r2SCAN + SOC + a Boltzmann size-effect model run on α-MoSi₂ in I4/mmm, tetragonal, single-crystalline, specularity parameter p = 0, average over crystal orientations (remark: not checked against measurements; its bulk resistivity comes from a calculation that missed its lab check) finished: square-wire resistivity at 295 K (5 nm wide) = 140 μΩ cm, square-wire resistivity at 295 K (10 nm wide) = 78.0 μΩ cm, square-wire resistivity at 295 K (20 nm wide) = 46.8 μΩ cm, square-wire resistivity at 295 K (50 nm wide) = 27.8 μΩ cm
B2GP-PLYP-D3(BJ)//ωB97X-D3(BJ) run on gas-phase dissociative ionization e⁻ + GeCl3(OtBu) → GeCl2(OtBu)⁺ + Cl + 2 e⁻ (remark: not checked against measurements) finished: thermochemical threshold energy at 0 K = 11.48 eV
r2SCAN molecular dynamics run on bare Si(100), with buckled dimers (p(2×2)), one impact of a neutral 35 eV Ar atom, incident along the normal, aimed at a point 0.1 Å from the highest Si atom, on a line that passes 0.10 Å from Si at the top and 1.82 Å from Si 1.4 Å below the top, slab at 0 K (remark: one trajectory, not a mean) finished: greatest depth of the Ar (below the host's highest atom, negative above it) = 0.31 Å, closest approach of the projectile to any Si atom = 1.44 Å, greatest recoil energy of any of the slab's Si atoms = 28.23 eV
r2SCAN run on amorphous indium gallium zinc oxide with an atomic ratio of In:Ga:Zn = 1:1:2, O atom (bonded to 2 In and 1 Ga; 2.77 Å from the defect) at interstitial H (charge -1; as a hydroxyl; nearest metals Zn at 2.3 Å, In at 2.5 Å, In at 2.8 Å, Zn at 2.8 Å and Ga at 3.1 Å) (remark: such values missed their lab check; a learned potential made the glass; it may ionize in a larger cell; metals trap two of the electrons, and in HSE06 such forms are almost never as stable as charge +1; includes a lasting rearrangement of the glass) finished: quadrupole coupling C_Q of ¹⁷O = 4.32 MHz, field-gradient asymmetry η = 0.57
scalar-relativistic PBE0 run on pair of neutral N and Nb atoms in vacuum, lowest-lying state found, measured from the free-atom dissociation limit (remark: not checked against measurements) finished: interaction energy (0.45 Å apart) = 813.4 eV, interaction energy (0.5 Å apart) = 604.3 eV, interaction energy (0.6 Å apart) = 347.1 eV, interaction energy (0.7 Å apart) = 199.8 eV, interaction energy (0.8 Å apart) = 112.3 eV, interaction energy (0.9 Å apart) = 61.40 eV
harmonic transition-state theory on optB88-vdW//rev-vdW-DF2 run on SiCl₃CH₃(ads) → SiCl₂CH₃(ads) + Cl(ads) on the W(110) surface (remark: the same calculation in rev-vdW-DF2 missed its lab check on barriers) finished: log10 of the forward rate constant in s⁻¹ (200 °C) = 9.8, log10 of the forward rate constant in s⁻¹ (300 °C) = 10.3, log10 of the forward rate constant in s⁻¹ (400 °C) = 10.6, log10 of the backward rate constant in s⁻¹ (300 °C, per site at unit coverages) = -9.4, log10 of the reaction probability per collision from the gas (300 °C) = -0.5
scalar-relativistic LDA run on pair of neutral O and Cs atoms in vacuum, collision treated classically, repulsive wall only, lowest state found, as a function of relative translational energy (remark: not checked against measurements) finished: momentum-transfer cross section (at 100 eV) = 3.13 Å², momentum-transfer cross section (at 300 eV) = 1.91 Å², momentum-transfer cross section (at 1000 eV) = 0.928 Å², momentum-transfer cross section (at 3000 eV) = 0.426 Å²
r2SCAN+rVV10 run on a 6-atom Cu cluster on monolayer 1T-PtSe2, unreacted with the surface (remark: this method missed its lab check) finished: energy of the heaped or upright form less the flat-lying form = 0.06 eV
r2SCAN run on polar orthorhombic (Pca21) ZrO2 with La on 3.12% of the cation sites, Gd on 3.12% of the cation sites and compensating vacancies on 1.56% of the O sites, stress-free, one quasi-random Zr30LaGdO63 cell finished: mean static permittivity (at fixed strain) = 26.5, static permittivity along the long axis a (at fixed strain) = 22.6, static permittivity along b (at fixed strain) = 27.7, static permittivity along the polar axis c (at fixed strain) = 29.2
scalar-relativistic LDA run on pair of neutral O and Ge atoms in vacuum, lowest-lying state found, central collision (b = 0), energy in the centre-of-mass frame (remark: not checked against measurements) finished: distance of closest approach (at 1 eV) = 1.211 Å, distance of closest approach (at 3 eV) = 1.184 Å, distance of closest approach (at 10 eV) = 1.113 Å, distance of closest approach (at 30 eV) = 0.993 Å, distance of closest approach (at 100 eV) = 0.799 Å, distance of closest approach (at 300 eV) = 0.588 Å
r2SCAN run on La/W co-substituted Pca2₁ HfO₂ (La on 6.25% of cation sites, W on 3.12% of cation sites), zero external stress, single Hf₂₉La₂WO₆₄ SQS cell, concerted ferroelectric switching by O migration across the cation layers via Pbcm (remark: the same calculation in r2SCAN+rVV10 missed its lab check; real films switch at far lower fields) finished: intrinsic coercive field from the path's steepest slope (forward) = 18.4 MV/cm, intrinsic coercive field from the path's steepest slope (backward) = 18.3 MV/cm
HISS run on alpha-Al₂O₃, substitutional Ir on the Al site, total spin moment of 2 μB in the +2 charge state and 1 μB in the +1 charge state finished: mass-weighted displacement ΔQ between the charge states (+2/+1) = 1.04 amu^½ Å, largest displacement of an atom between the charge states (+2/+1) = 0.12 Å